Calculated properties

formula; space group; system; theory; remark; result
ordered Si0.25Ge0.75O2; P2, #3; -; r2SCAN meta-GGA; -; formation energy -2.07 eV/atom
ordered Sn0.25Si0.25Ge0.5; R3m, #160; substitutional bismuth on the tin site, in-plane biaxial strain of +3%, (0001) orientation (pseudocubic {111}), 1-in-7 substitution; DFT (PBEsol); -; density of states within about 0.4 eV of the Fermi energy 0.157 states/eV per atom
K2BiNbO6; Fm-3m, #225; -; MACE-MPA-0+D3(BJ) (machine-learned potential); -; formation energy -2.00 eV/atom
Al3P2Sb; Imm2; -; HSE06@PBE; -; calculated E_gap 1.28 eV
Pd2AuSn2; P3m1, #156; -; DFT (PBEsol); -; "a-axis length 4.444 Å; length of lattice vector c 5.600 Å"
AlSb (100); Cmcm, #63; thickness t = 8.2 Å; DFT (PBEsol); doubtful; density of states within about 0.2 eV of the Fermi energy 0.502 states/eV per atom
LiCuGa2S4; I-42m, #121; neutral copper on the gallium site, 32 atoms per supercell; DFT (PBEsol); -; "mean outward NN displacement Δr around the defect -0.054 Å; greatest distance moved by any host atom 0.063 Å"
W2Mo (001); I4/mmm, #139; thickness t = 14.2 Å; DFT (PBE); -; surface energy per unit area 4.24 J/m2
Hf2Al3; Fdd2, #43; -; DFT (PBEsol); -; density of states within about 0.2 eV of the Fermi energy 0.506 states/eV per atom
ordered Ge0.375Si0.625; P3m1, #156; neutral silicon vacancy (site 4 of 5), 32 atoms per supercell; DFT (PBE); -; "mean outward NN displacement Δr around the defect -0.088 Å; greatest distance moved by any host atom 0.240 Å"
orthorhombic SrZrO3 (100); Pnma, #62; thickness t = 11.6 Å; optB88-vdW; -; calculated E_gap 3.58 eV
In3P2Sb; I-4m2, #119; neutral indium vacancy (next to 2 P and 2 Sb), supercell size: 30 atoms, reference: pure elements; PBE+D3(BJ); doubtful: it includes the strain energy of another functional's geometry; energy of formation 1.93 eV
CoFe (11-20); P-6m2, #187; thickness t = 7.4 Å; DFT (PBEsol); doubtful: it includes the strain energy of another functional's geometry; surface energy per unit area 4.46 J/m2
HfWO4 (101); P4/mmm, #123; thickness t = 11.5 Å; DFT (PBEsol); -; calculated E_gap 0.00 eV
SiO2; P6_322, #182; neutral silicon vacancy, 36 atoms per supercell; DFT (PBE); -; "mean outward NN displacement Δr around the defect -0.005 Å; greatest distance moved by any host atom 0.224 Å"
LiSbSeS; Pm, #6; -; DFT (PBE); -; "mean nearest-neighbour distance of S 2.460 Å; mean nearest-neighbour distance of Se 2.620 Å"
TiMoSi2 (100); Pmn2_1, #31; thickness t = 7.9 Å; DFT-LDA; -; workfunction 4.56 eV
LaAgF4 (11-20); R-3m, #166; thickness t = 4.1 Å; PBEsol+D3(BJ); -; surface energy per unit area 0.75 J/m2
Hf4C3N; R-3m; Zr substituting for Hf (next to 6 C), under -0.5% of biaxial strain in the (0001) plane ({111} on the underlying cubic axes), 25% Zr; DFT-LDA; -; density of states within about 0.4 eV of the Fermi energy 0.160 states/eV per atom
Ta6C2N; P312; Se substituting for C (site 1 of 2), 1 in 6; r2SCAN meta-GGA; -; "a-axis length 5.442 Å; length of lattice vector c 4.978 Å; average bond length at the dopant site (6 nearest neighbors) 2.406 Å; volumetric strain based on volume per atom 4.308 %"
WTiSe2Te2; P-6m2, #187; substitutional sulfur on the tellurium site, 1/8 substitution; optB88-vdW; -; density of states within about 0.4 eV of the Fermi energy 0.432 states/eV per atom
ordered GeS0.5Se0.5; Cm, #8; neutral sulfur on the selenium site, 36 atoms per supercell; DFT (PBEsol); -; "mean outward NN displacement Δr around the defect -0.046 Å; greatest distance moved by any host atom 0.098 Å"
Sb2SSeI2; Pmc2_1, #26; freestanding sheet, 2L; HSE06@PBE; -; calculated E_gap 2.12 eV
ordered GeS0.5Te0.5 (010); Cm, #8; thickness t = 8.1 Å; DFT (PBE); -; "average nearest-neighbor distance 2.526 Å; distance between the top and bottom atomic planes of the slab 6.376 Å; shortest interatomic distance d_min 2.386 Å"